DFT results

CuSnO3 (space group R-3) / TASK / total magnetic moment per atom 0.20 Bohr magnetons per atom